{"compound": "AgCuSn", "space_group": "F4̄3m, No. 216", "method": "HSE06", "remark": "doubtful: it includes the strain energy of another functional's geometry", "enthalpy of formation [eV per atom]": 0.1}
{"compound": "MgCN₂", "space_group": "R3̄m, No. 166", "method": "HSE06", "enthalpy of formation [eV per atom]": -0.6, "observed": "formation enthalpy -61 kcal/mol (298 K)"}
{"compound": "K₃Na₃Cd₃SnPb₂S₁₂", "space_group": "C2, No. 5", "method": "r2SCAN", "enthalpy of formation [eV per atom]": -0.9}
{"compound": "La₂Pd₂SiGe₃", "space_group": "Amm2, No. 38", "method": "HSE06", "enthalpy of formation [eV per atom]": -0.9}
{"compound": "Ta4SiSe8", "space_group": "F-43m", "method": "LDA", "remark": "doubtful: it includes the strain energy of another functional's geometry", "enthalpy of formation [eV per atom]": -0.6}
{"compound": "chalcopyrite CuBSe₂", "space_group": "I4̄2d, No. 122", "method": "WC", "remark": "doubtful: it includes the strain energy of another functional's geometry", "enthalpy of formation [eV per atom]": -0.1}
{"compound": "Nb₂WGe₂", "space_group": "P4/mbm, No. 127", "method": "PBEsol", "enthalpy of formation [eV per atom]": -0.3}
{"compound": "BaIrCu", "space_group": "C2/m, No. 12", "method": "r2SCAN+SOC", "remark": "doubtful: it includes the strain energy of another functional's geometry", "enthalpy of formation [eV per atom]": -0.1}
{"compound": "keithconnite (Pd₂₀Te₇)", "method": "r2SCAN+SOC", "remark": "doubtful: it includes the strain energy of another functional's geometry", "enthalpy of formation [eV per atom]": -0.3}
{"compound": "Zn₂Cr₃AlSe₈", "space_group": "R3̄m, No. 166", "method": "PBEsol", "enthalpy of formation [eV per atom]": -0.6}
{"compound": "Rb₂NiCl₅", "space_group": "I4mm, No. 107", "method": "r2SCAN+rVV10", "enthalpy of formation [eV per atom]": -1.6}
{"compound": "CePtIn", "space_group": "P6̄2m, No. 189", "method": "OFR2", "remark": "doubtful: it includes the strain energy of another functional's geometry", "enthalpy of formation [eV per atom]": -1.0}
{"compound": "BaN₃Br", "space_group": "P2₁/m, No. 11", "method": "PBEsol+D3", "remark": "doubtful: it includes the strain energy of another functional's geometry", "enthalpy of formation [eV per atom]": -1.1}
{"compound": "ZrNbAlC", "space_group": "P-3m1", "method": "PBEsol", "enthalpy of formation [eV per atom]": -0.6}
{"compound": "Sr2Ag2ZrSe3S2", "space_group": "C2/m", "method": "PBEsol", "enthalpy of formation [eV per atom]": -1.3}
{"compound": "SrAgCu", "space_group": "P6̄m2, No. 187", "method": "TM", "remark": "doubtful: it includes the strain energy of another functional's geometry", "enthalpy of formation [eV per atom]": 0.0}
{"compound": "majindeite (Mg₂Mo₃O₈)", "method": "WC", "remark": "doubtful: it includes the strain energy of another functional's geometry", "enthalpy of formation [eV per atom]": -2.3}
{"compound": "SbVO₄", "space_group": "Pbcn, No. 60", "method": "HSE06", "enthalpy of formation [eV per atom]": -1.9}
{"compound": "MgCdTeS", "space_group": "Cm, No. 8", "method": "HSE06", "remark": "doubtful: it includes the strain energy of another functional's geometry", "enthalpy of formation [eV per atom]": -0.9}
{"compound": "MgLaCu₂Ga₂", "space_group": "P3̄m1, No. 164", "method": "BLYP", "remark": "doubtful: it includes the strain energy of another functional's geometry", "enthalpy of formation [eV per atom]": -0.4}
{"compound": "Y2Ga2I5Cl3", "space_group": "P1", "method": "optB86b-vdW", "remark": "doubtful: it includes the strain energy of another functional's geometry", "enthalpy of formation [eV per atom]": -1.6}
{"compound": "Hf₂ScRh₂In₃", "space_group": "Ama2, No. 40", "method": "PBEsol", "enthalpy of formation [eV per atom]": -0.6}
{"compound": "spinel ZnGa₂O₄", "method": "HSE06", "enthalpy of formation [eV per atom]": -1.9}
{"compound": "HgAlSCl", "space_group": "P3m1, No. 156", "method": "PBEsol", "remark": "doubtful: it relaxed to a cell whose proportions differ from the given one's by over 8%", "enthalpy of formation [eV per atom]": -0.9}